r2SCAN run on InPd₂Ba (Pmmn) finished: interband ε2 (3 eV) = 7.1, interband ε2 (5 eV) = 4.0
r2SCAN shifted to the HSE06 gap run on Na2C2O4N8·3H2O (C2) finished: refractive index at long wavelengths = 1.77, electronic permittivity = 3.12, refractive index at 589 nm = 1.86, birefringence at long wavelengths = 0.671, birefringence at 589 nm = 0.823, Abbe number = 9.1
r2SCAN run on AuPd₇Te₂ (I4/mmm) finished: plasma frequency = 4.38 eV, rms Fermi velocity = 4.68 ×10⁵ m/s, resistivity times mean free path = 14.0 ×10⁻¹⁶ Ω m², lowest plasma frequency = 3.86 eV, highest plasma frequency = 5.27 eV, resistivity times mean free path along best axis = 10.9 ×10⁻¹⁶ Ω m²
r2SCAN+rVV10 run on SnSrTe₂ (R3̄m) finished: nearest neighbours (Sn–Te) = 3.22 Å, nearest neighbours (Sr–Te) = 3.32 Å
r2SCAN run on Ga₃Ni₁₂V (P4/mmm) finished: resistivity times mean free path along worst axis = 37.5 ×10⁻¹⁶ Ω m², spin polarisation of current = 3 %
r2SCAN run on NpLaSrO₆ (P3̄1c) finished: hole mass (in the ab plane) = 9.8 m_e, hole mass (along c) = 1.5 m_e
r2SCAN run on IrRhP (F4̄3m) finished: formation energy = -0.7 eV per atom
r2SCAN run on Ba2Ga3Si2 (C2/m) finished: formation energy = -0.4 eV per atom
r2SCAN run on Mg2Rh2IrZn5 (P4/mbm) finished: interband ε2 (0.5 eV) = 65, interband ε2 (0.75 eV) = 29, interband ε2 (1 eV) = 18, interband ε2 (1.25 eV) = 12, interband ε2 (1.5 eV) = 11, interband ε2 (2 eV) = 12
r2SCAN run on FeCrAs (P6̄2m) finished: interband ε2 (3 eV) = 14, interband ε2 (5 eV) = 9.9
r2SCAN run on ScEuGe₂O₇ (C2), Mössbauer hyperfine parameters of 151Eu finished: isomer shift against EuF3 (Eu) = 1.7 mm/s
r2SCAN run on Rb₃P₆N₁₁ (P4₁32) finished: shear modulus = 59.1 GPa, Young's modulus = 138 GPa, Poisson ratio = 0.17, density = 3.40 g/cm³, hydrostatic bulk modulus = 69.4 GPa, universal anisotropy index = 0.01